DFT results

Na₂BaSiSe₄ [I4̄2m]
functional: WC
hole mass (harmonic mean over directions): 0.960 m_e

MnB₄ [Pnnm]
functional: PBEsol
density of states within about 0.2 eV of the Fermi level: 0.191 states/eV per atom
spin polarisation near the Fermi level: -14.45 %
largest spin moment on one atom: 0.536 μB

Hf2CTe [P63/mmc]
functional: rSCAN
formation energy: -0.99 eV per atom

α-cristobalite GeO₂
functional: PBEsol
hole mass (harmonic mean over directions): 2.930 m_e

MnNiZn₆ [I4/mmm], at 12 GPa
functional: r²SCAN
volume: 12.1 Å³ per atom

Ni₃GeTe₄ [I4̄2m]
functional: PET-OMat-S (machine-learned potential)
elastic constant C44: 13.87 GPa
Poisson's ratio (Hill average): 0.420
longitudinal speed of sound in a polycrystal: 3.443 km/s
transverse speed of sound in a polycrystal: 1.275 km/s
elastic Debye temperature: 147.4 K

Co3PtNi2 [P2/m], +1.5% uniaxial strain along [010]
functional: PBEsol
density of states within about 0.2 eV of the Fermi level: 1.180 states/eV per atom
spin polarisation near the Fermi level: -70.20 %
largest spin moment on one atom: 1.769 μB
energy relative to the unstrained cell: 2.843 meV/atom
uniaxial stress, positive in tension: 5.052 GPa

La₂Bi₄O₉ [C2]
functional: vdW-DF-C09
remark: doubtful: it includes the strain energy of another functional's geometry
formation energy: -2.20 eV per atom

CoAlNO [Pmc21]
functional: r²SCAN
remark: not the ground state
volume: 10.9 Å³ per atom

Ge₄Sn₂STe₅ [P3m1]
functional: r²SCAN
volume: 28.4 Å³ per atom

MgSn₂HgSe₄ [Imma], ordered, space group Imma, 62% unlike pairs
functional: r²SCAN
density of states within about 0.4 eV of the Fermi level: 0.231 states/eV per atom
energy relative to the P2/m order: 12.91 meV/atom

CrVF₆ [R3̄]
functional: GAM
largest spin moment on one atom: 3.145 μB

LiTiPt6 [P4/mmm]
functional: PET-OMat-S (machine-learned potential)
volume: 14.9 Å³ per atom

Ta₇CrAu₄ [I4mm]
functional: PBEsol
computed band gap: 0.00 eV

Co₃GeO₄ [I4̄2m]
functional: r2SCAN+rVV10
density of states within about 0.2 eV of the Fermi level: 0.304 states/eV per atom
spin polarisation near the Fermi level: -83.92 %
largest spin moment on one atom: 2.276 μB

Fe₂As₂O₇ [P2₁/c]
functional: TASK
density of states within about 0.4 eV of the Fermi level: 0.183 states/eV per atom
spin polarisation near the Fermi level: -93.10 %
largest spin moment on one atom: 3.797 μB

VAu₂ [P6/mmm]
functional: PBEsol
remark: not the ground state; doubtful
density of states within about 0.2 eV of the Fermi level: 0.686 states/eV per atom
mean Fermi velocity: 3.050 10⁵ m/s
shear modulus (Hill average): 49.08 GPa
Young's modulus (Hill average): 135.8 GPa
elastic constant C11: 290.8 GPa
elastic constant C12: 211.2 GPa

CdN3 [P21/c]
functional: PET-OMat-S+D3(BJ) (machine-learned potential)
lowest optical phonon at the zone centre (negative if imaginary): 33.96 cm⁻¹

Pb₂SnS₃ [Pmmn], biaxially strained by +1% in the (001) plane, cell otherwise fixed
functional: sX-LDA
computed smallest direct gap: 0.923 eV

MnGe4S5 [I4]
functional: PET-OMat-S (machine-learned potential)
remark: not the ground state
lowest optical phonon at the zone centre (negative if imaginary): 59.62 cm⁻¹

La₉Mn₂Sn₃ [P3̄m1]
functional: PET-OMat-S (machine-learned potential)
elastic constant C44: 18.62 GPa
Poisson's ratio (Hill average): 0.285
longitudinal speed of sound in a polycrystal: 3.141 km/s
transverse speed of sound in a polycrystal: 1.724 km/s
elastic Debye temperature: 183.2 K

PdAs₂O₆ [P3̄1m], +0.5% isotropic strain within the (101̄0) plane
functional: LAK
density of states within about 0.2 eV of the Fermi level: 0.453 states/eV per atom

CSe₂ [P4₂/mnm]
functional: HSE06+D3
remark: doubtful: it relaxed to a cell whose proportions differ from the given one's by over 8%
volume: 35.6 Å³ per atom

TaSn₂S₄Se₂ [C2/m]
functional: rev-vdW-DF2
volume: 23.4 Å³ per atom

Li₆PO₅I [F4̄3m], +1% isotropic strain within the (001) plane
functional: r²SCAN
remark: doubtful
hole mass (harmonic mean over directions): 3.436 m_e

FeTi₂Ga₂ [P4/mbm]
functional: PBEsol
formation energy: -0.36 eV per atom

Ti₂Cu₃Ga [Cmmm]
functional: BLYP
computed band gap: 0.00 eV

Ca₂Au₂Ga₃Al [Cm]
functional: SevenNet-0 (machine-learned potential)
shear modulus (Hill average): 15.09 GPa
Young's modulus (Hill average): 41.95 GPa
Poisson's ratio (Hill average): 0.390
longitudinal speed of sound in a polycrystal: 3.402 km/s
transverse speed of sound in a polycrystal: 1.444 km/s
elastic Debye temperature: 178.0 K

Au3GaSbBi [P21/m]
functional: r²SCAN
density of states within about 0.4 eV of the Fermi level: 0.350 states/eV per atom

K3NaNb4O12 [Im-3m]
functional: AK13
remark: doubtful
hole mass (harmonic mean over directions): 1.799 m_e

Co₄Ge [C2/c]
functional: PBEsol
density of states within about 0.2 eV of the Fermi level: 0.950 states/eV per atom
spin polarisation near the Fermi level: -42.07 %
largest spin moment on one atom: 1.446 μB

RbAlSbH [P6₃mc]
functional: revTPSS
mean electron effective mass: 0.35 electron masses